## H2 adsorbed on Si-terminated CoSi2(111) precovered with 10.8 H per nm², 1.12 nm² cell
r2SCAN+rVV10//rev-vdW-DF2 results
remark: the same calculation in rev-vdW-DF2 missed its lab check on clean surfaces
adsorption energy ΔE_ads (exothermic negative): -0.05 eV
change in adsorption energy relative to the clean surface (positive = weaker binding): -0.01 eV

## reaction H2* + Cl* → HCl* + H* on Ni/Si-terminated NiSi(010) (axes b < a < c)
RPBE//rev-vdW-DF2 results
remark: not checked against measurements
reaction energy at infinite separation of the adsorbed species: 0.67 eV

## protolysis reaction Al(CH₃)₂Cl(g) + (CH₃)₃CNH₂(g) → Al((CH₃)₃CNH)(CH₃)Cl(g) + CH₄(g)
transition-state theory with Eckart tunneling on ωB97M-V//ωB97X-D3(BJ) results
remark: this method missed its lab check on rates
log₁₀ of the rate coefficient in cm³ molecule⁻¹ s⁻¹ at 100 °C in the high-pressure limit: -17.3
log₁₀ of the rate coefficient in cm³ molecule⁻¹ s⁻¹ at 200 °C in the high-pressure limit: -17.0
log₁₀ of the rate coefficient in cm³ molecule⁻¹ s⁻¹ at 300 °C in the high-pressure limit: -16.8
log₁₀ of the rate coefficient in cm³ molecule⁻¹ s⁻¹ at 400 °C in the high-pressure limit: -16.5

## amorphous In-Ga-Zn oxide (In:Ga:Zn = 1:3:6), O atom (bonded to 2 Ga and 1 Zn; 3.77 Å from the defect) at an O vacancy (charge +2; the missing O was bonded to 1 Ga and 3 Zn; nearest metals Zn at 2.3 Å, Zn at 2.5 Å, Zn at 2.6 Å, Ga at 2.8 Å and Zn at 3.2 Å)
LAK on r2SCAN geometries results
remark: such values missed their lab check; a learned potential made the glass; includes a lasting rearrangement of the glass
C_Q(¹⁷O): 4.65 MHz

## GaN, arsenic–iron defect pair (As_N–Fe_Ga), charge 0, spin 5/2, about C3v symmetry, nucleus: N with 3 Ga at 1.94 Å and 1 Fe at 1.95 Å, 1.95 Å from the atom with the most spin, mean of 3 alike
HSE06 results
¹⁴N Fermi contact hyperfine constant: 4.42 MHz
axial part b of the ¹⁴N hyperfine interaction (A∥ = a_iso + 2b): 0.90 MHz
¹⁴N quadrupole coupling constant e²qQ/h: -1.25 MHz
asymmetry parameter of the electric-field-gradient (EFG) tensor: 0.28
local spin population from Voronoi analysis: 0.162 electrons
s contribution to the site's PAW-sphere spin magnetisation: 0.009 electrons

## clean β-Ga₂O₃(010) surface, O atom (in ClMoO2; bonded to Mo, and to Ga of the surface) of reacted MoO2Cl2 (split into ClMoO2 (on Ga and O) and Cl (on Ga)), θ = 0.73 nm⁻²
PBEsol ΔSCF on r2SCAN+rVV10 geometries results
remark: not checked against measurements; the surface is metastable, as it has a lower form; other products may be lower
O 1s binding energy shift relative to O bonded to Mo in gas-phase MoO₂Cl₂: -1.41 eV

## NbSi₂ (P6₂22, no. 180), freestanding (0001) thin film (t = 1.1 nm), 5-layer slab at 300 K, current in the [101̄0] direction
r2SCAN results
remark: not checked against measurements
ballistic conductance normalised to width: 7.67 G₀/nm
specific ballistic conductance G_b/A: 0.541 ×10¹⁵ S/m²
area-normalized ballistic conductance relative to bulk: 1.57
fraction of bulk conductivity at the same constant scattering time: 1.03

## Sc at the Σ9 (221)[11̄0] symmetric tilt boundary in body-centred cubic Mo, with 1.12 solute atoms per square nanometre
r2SCAN results
remark: this method missed its lab check
energy change on moving the solute from its most stable bulk Mo site to the most stable segregation site (negative if bound): -1.34 eV

## non-crystalline In–Ga–Zn oxide with [In]:[Ga]:[Zn] = 5:1:3, O atom (bonded to 2 In and 2 Zn; to 1 In and 2 Zn without the defect; 2.61 Å from the defect) at an O vacancy with one H 3.7 Å away (charge +1; as H on metal; the missing O was bonded to 3 In and 1 Zn; the metals nearest to the vacant site are Zn at 1.6 Å, In at 2.1 Å, In at 2.6 Å, Zn at 3.0 Å and In at 3.0 Å)
LAK on r2SCAN geometries results
remark: such values missed their lab check; a learned potential made the glass
C_Q(¹⁷O): -2.07 MHz

## OH-covered monoclinic HfO₂(1̄11) (2.3 terminal OH nm⁻², 2.3 bridging OH nm⁻²), band of the Hf-O stretch of OH bonded to Hf (mixed with the torsion of OH bonded to Hf; 3 modes per cell) at the reacting site before the step O-H* + HfI4 → O-HfI3* + HI, lateral cell size 1.3 nm²
PBEsol results
remark: not checked against measurements; less sure, as it couples to atoms that were held; rough, from few k-points
IR intensity per cell summed over both in-plane directions: 180 km/mol

## Ga-Zn-O in the amorphous phase (Ga:Zn at. ratio 1:1), O atom (bonded to 2 Ga and 2 Zn; 3.78 Å from the defect) at an O vacancy (charge 0; the missing O was bonded to 2 Ga and 1 Zn; nearest metals Ga at 1.2 Å, Ga at 1.6 Å, Zn at 2.1 Å, Zn at 2.8 Å and Ga at 3.2 Å)
LAK on r2SCAN geometries results
remark: such values missed their lab check; a learned potential made the glass
C_Q(¹⁷O): 2.45 MHz

## single Pt adatom on monolayer MoTe₂
HSE06+D3(BJ)//r2SCAN+rVV10 results
remark: the same calculation in r2SCAN+rVV10 missed its lab check on metal adatoms
E_ads (vs. isolated atom, negative = bound): -3.626 eV

## sapphire (Al₂O₃), fluorine–vacancy defect pair (F_O–Va_O), N↑ − N↓ equivalent to 1 μB at q = +2 and 0 μB at q = +1
HISS results
remark: the pair isn't bound at some charges; such barriers missed their lab check, and real ones can be far lower
classical thermal barrier for electron capture from the 1D configuration-coordinate model, starting charge state +2: 2.16 eV
Marcus-theory energy barrier to electron capture, initial charge +2: 1.56 eV
E_b,p (classical, CC diagram, q = +1 before capture): 0.97 eV
Marcus activation energy for hole capture by the defect in charge state +1: 0.99 eV

## the aqueous cleavage of the Ge-Si bond of Ge(SiH3)(OH)2-SiH3 (a cluster model of SiGe) by water, 6 further explicit waters, in pure water, direct path with no adduct
LC-ωPBE-D3(BJ)/SMD//B3LYP-D4 results
remark: this method missed its lab check; the change with temperature is unreliable; ωB97M-V's barriers for Ge and SiGe are far above those from measured etch rates
log10 of the reaction rate per bond in 1/s from the Eyring equation for pure water at 80 °C: -12.6
log10 of the reaction rate per bond in 1/s from the Eyring equation for pure water at 160 °C: -9.7

## cluster of 6 Pd atoms on Ti(0001), lowest-energy geometry found, no chemical reaction with the support
PBEsol results
remark: the same calculation in r2SCAN+rVV10 missed its lab check; a larger cell may hold a lower, longer shape; the program warned about an electronic state; the slab's magnetism may be an artefact
binding energy of one atom to the rest of the adsorbed cluster, relative to an isolated adatom (positive if bound): 0.13 eV
dissociation energy into adsorbed 4-atom and 2-atom clusters: 0.26 eV

## aqueous cleavage of the Si-N bond of Si(SiH3)(NH2)2-NHSiH3 (a cluster model of silicon-rich nitride) by HF with H3O⁺, 3 additional explicit water molecules, 1 M preassociated etchant, associative pathway
PBE0-D3(BJ)/SMD//B3LYP-D4 results
remark: this method missed its lab check; in ωB97M-V/SMD it lies below a neighboring minimum, so is no barrier from that side
Gibbs energy ΔG at 25 °C of transition state 2 (2 hydrogen transfers) referenced to infinitely separated reactants: -40.9 kJ/mol

## bare C54-phase TiSi₂(001), C atom (bonded to 3 H and C; one of 6 alike) of intact adsorbed Ti(OiPr)4, θ = 0.64 nm⁻²
PBEsol ΔSCF on r2SCAN+rVV10 geometries results
remark: not checked against measurements; the thin slab distorts; the surface is metastable, as it has a lower form; the hole is probably overscreened in this small cell; a charge-transfer final state, so the main line may lie higher
core-level C 1s binding-energy shift (relative to C bonded to 3 H and C in gaseous Ti(OiPr)4, after adding the adsorbate-free surface's work function): -1.03 eV

## one additional C atom incorporated in an amorphous Mo₂C matrix, single model, ground-state site, Mo neighbours (1.99, 2.02, 2.10, 2.13, 2.16 Å), ZPE not included
RPBE on rescaled r2SCAN geometries results
remark: not checked against measurements; a learned potential made the glass
per-atom solution energy at the ground-state site, relative to diamond: -0.07 eV

## CuInP₂S₆-type CuInP₂Se₆ monolayer, biaxial strain: +1%, polarization reversal: uniform, lattice: fixed
r2SCAN+rVV10 results
remark: not checked against measurements
barrier to ferroelectric switching: 136.56 meV per 10-atom cell

## initially unpassivated rhodium (100) surface with hydrogen adsorbed to an areal density of 10.5 atoms/nm², reaction 1/2 H2(g) → H(surface), lateral cell area of 1.15 nm²
r2SCAN+rVV10 results
remark: this method missed its lab check; its electronic state is in doubt; r2SCAN+rVV10's magnetism here may be an artefact
mean reaction energy between zero coverage and this coverage: -0.63 eV
average ΔE of reaction over the coverage range from 7.0 per nm² to the present coverage: -0.60 eV

## 3C-SiC(001)-2×1 with H on all other surface sites, reaction SiF4(g) → SiF3* + F* (dissociative adsorption) at the two atoms of one dimer (bare Si and bare Si), 1.52 nm² slab cell
r2SCAN+rVV10 results
transition-state interatomic distance of the Si–Si bond made in the reaction: 3.15 Å
d(F–Si) at the TS (bond formed): 2.02 Å
transition-state interatomic distance of the Si–F bond broken in the reaction: 1.66 Å
minimum possible magnitude of the imaginary frequency at the saddle point: 101 cm^-1

## amorphous SiO2 with 4.1 Si-CH3 per nm², band of the rock of CH3 bonded to Si (mixed with the motion of the slab's own bonds; the higher in wavenumber of 2 such; 10 modes per cell), lateral cell size 1.5 nm²
r2SCAN+rVV10 results
remark: one small patch, and a learned potential made the glass; less sure, as it couples to atoms that were held
participation of the named motion in the band: 70 %

## pristine (101̄0)-oriented slab of wurtzite-phase ZnO, S atom (in C2H5S; bonded to C, and to Zn of the surface; accepting an H bond from O) of reacted EtSH (split into C2H5S (on Zn) and H (on O)), θ = 0.75 nm⁻²
r2SCAN+rVV10 results
remark: other products may be lower
bond distance R(S–C): 1.83 Å
S–Zn(surf) bond length: 2.26 Å
length of the hydrogen bond accepted from oxygen, measured between H and the acceptor: 2.05 Å
height relative to the topmost heavy atom of the surface before adsorption: 2.0 Å

## amorphous La₂Si₂O₇ network, reaction La-O + H2S → La-SH + H-O of one molecule with one La-O bond, one representative site: d(La–O) = 2.51 Å, attacked La neighbors 8 O, leaving O neighbors 1 Si + 3 La, ∠La–O–X = 103°, 106°, 118° from this bond
PBE0-D3(BJ) on r2SCAN+rVV10 geometries results
remark: a learned potential made the glass
calculated Γ-point band gap of the cell before the molecule is introduced: 6.69 eV

## the reaction AlH3Br* → AlH2Br* + H* on Al-terminated D023-ZrAl3(110)
harmonic transition-state theory on rev-vdW-DF2 results
remark: this method missed its lab check on barriers
base-10 logarithm of the forward reaction rate constant in s⁻¹ at 200 °C: 12.5
base-10 logarithm of the forward reaction rate constant in s⁻¹ at 300 °C: 12.6
base-10 logarithm of the forward reaction rate constant in s⁻¹ at 400 °C: 12.7
base-10 logarithm of the per-site reverse rate constant in s⁻¹ at 300 °C and unit coverages: 10.1

## TiAl (P4/mmm, no. 123), L10 phase, relaxed tension in the [110] direction
PBEsol results
remark: the same calculation in r2SCAN missed its lab check; in r2SCAN an instability sets in before the peak
ideal strength in tension (first peak of the true stress vs. strain curve): 10.5 GPa

## AlH₃* + NiCl₂* → AlH₃Cl* + NiCl* on NiAl(100) (Al termination)
rev-vdW-DF2 results
remark: this method missed its lab check
reaction barrier referenced to the separately adsorbed reactants: 0.52 eV

## InP, technetium-for-indium substitution (Tc_In), N↑ − N↓ equivalent to 1 μB at q = +1 and 0 μB at q = 0
HSE06 results
remark: such values missed their lab check
luminescence band width at 0 K for capture of an electron by the defect with charge +1: 0.12 eV
PL FWHM (0 K, hole capture, initial charge 0): 0.12 eV

## cubic Sc₂O₃, vacancy-mediated germanium diffusion on the scandium sublattice, path: the lowest for long-range travel, charge -2
PBEsol results
remark: not checked against measurements
migration barrier: 2.21 eV

## amorphous In-Ga-Zn oxide (In:Ga:Zn = 3:1:1), In atom (neighbours O at 2.09, 2.09, 2.12, 2.25, 2.37 and 2.63 Å; nearest metal Zn at 3.10 Å; 4.82 Å from the defect) at an O vacancy with one H 2.2 Å away (charge 0; as H on metal; the missing O was bonded to 2 In and 1 Ga; the metals nearest to the vacant site are In at 1.7 Å, Ga at 1.9 Å, In at 2.9 Å, Zn at 3.2 Å and In at 3.4 Å)
HSE06 on r2SCAN geometries results
remark: a learned potential made the glass; it may ionize in a larger cell; this form is never the stable one in HSE06
atomic s spin population ρ_s in the PAW sphere: 0.006 electrons
on-site p spin magnetisation within the PAW radius: 0.002 electrons
d spin density integrated over the atom's PAW sphere: 0.000 electrons

## aqueous In(OH)₂(H₂O)-PH₂ + HF reaction (In–P cleavage, InP cluster model), 4 added explicit waters, c(etchant) = 1 mol/L, via initial addition of the new group to the metal
ωB97M-V/SMD//B3LYP-D4 results
remark: this method missed its lab check; includes the metal's uptake of water; the metal may hold too few waters
ΔG_PC relative to isolated reactants (T = 25 °C): -9.6 kJ/mol

## AlN (P6₃mc, no. 186), Al-site Ge at a full basal ⟨a⟩ screw dislocation, Burgers vector 1/3⟨11-20⟩, line along ⟨11-20⟩, core structure: shuffle set, in the middle of a six-membered ring, one defect per 12.4 Å of line
r2SCAN results
remark: not checked against measurements
charge transition level ε(+1/-1) at the dislocation core, relative to the bulk VBM: 3.12 eV
+1/-1 charge-state transition energy in the bulk crystal, away from the dislocation, referenced to the bulk valence band edge: 4.15 eV